Simulation summary

At the r2SCAN+rVV10 level, Sn₉CuIrK₄ (Fmm2) shows a shear modulus μ of 5 GPa and a Young's modulus E of 13 GPa. According to r2SCAN, HfAl4C4 (P-3m1) has a shear modulus μ of 141 GPa and a Young's modulus E of 339 GPa. At the r2SCAN+rVV10 level, Tl3SbTe3 (P213) shows a shear modulus μ of 10 GPa and a Young's modulus E of 26 GPa. At the r2SCAN+rVV10 level, Th₂FrAs₃ (P6̄m2) shows a shear modulus μ of 24 GPa and a Young's modulus E of 63 GPa. At the r2SCAN level, Be₆TeS₅ (P3m1) shows a shear modulus μ of 62 GPa and a Young's modulus E of 151 GPa. According to r2SCAN, Zn₁₈ScLa₁₇Si₁₈ (P6̄m2) has a shear modulus μ of 60 GPa and a Young's modulus E of 144 GPa. According to r2SCAN, MoIr2 (Cmcm) has a shear modulus μ of 205 GPa and a Young's modulus E of 517 GPa. At the r2SCAN+rVV10 level, SnCdAg₂SeS₃ (Cm) shows a shear modulus μ of 13 GPa and a Young's modulus E of 36 GPa. At the r2SCAN+rVV10 level, MgCuLiSiSe₄ (I4̄) shows a shear modulus μ of 21 GPa and a Young's modulus E of 57 GPa. According to r2SCAN, Sc3Pd4Ge (Im-3m) has a shear modulus μ of 31 GPa and a Young's modulus E of 85 GPa. At the r2SCAN level, L12 SnPd₃ (Pm3̄m) shows a shear modulus μ of 62 GPa and a Young's modulus E of 165 GPa. At the r2SCAN level, AlHfO3F (Pc) shows a shear modulus μ of 77 GPa and a Young's modulus E of 199 GPa. According to r2SCAN+rVV10, Ti₁₂N₁₃ (P3̄m1) has a shear modulus μ of 195 GPa and a Young's modulus E of 479 GPa. At the r2SCAN level, Pa₂Pt₂Y₂Ce₇O₂₄ (Immm) shows a shear modulus μ of 73 GPa and a Young's modulus E of 194 GPa. According to r2SCAN, Hf₈PtAs₄Te₈ (R3̄m) has a shear modulus μ of 32 GPa and a Young's modulus E of 83 GPa. At the PBEsol level, SnLa₃N (R3̄m) shows a shear modulus μ of 35 GPa and a Young's modulus E of 89 GPa. At the r2SCAN level, Mo₂W₂C₃ (P6₃/mmc) shows a shear modulus μ of 158 GPa and a Young's modulus E of 410 GPa. According to r2SCAN, MoPoO₅ (P1̄) has a shear modulus μ of 28 GPa and a Young's modulus E of 72 GPa. At the PBEsol level, scheelite-type LuVO4 (I41/a) shows a shear modulus μ of 62 GPa and a Young's modulus E of 165 GPa. According to r2SCAN+rVV10, SnGe₂Si₂ (I4̄) has a shear modulus μ of 52 GPa and a Young's modulus E of 128 GPa. According to r2SCAN, HfCuCsS₃ (Cmcm) has a shear modulus μ of 30 GPa and a Young's modulus E of 73 GPa. At the r2SCAN level, InAs (Pbam) shows a shear modulus μ of 25 GPa and a Young's modulus E of 65 GPa. Experiment gives InAs (F-43m) a shear modulus of 28 GPa and a Young's modulus of 74 GPa. At the r2SCAN+rVV10 level, MnClF (Pmmn) shows a shear modulus μ of 12 GPa and a Young's modulus E of 31 GPa. According to r2SCAN, Ta2CS (P-3m1) has a shear modulus μ of 45 GPa and a Young's modulus E of 113 GPa.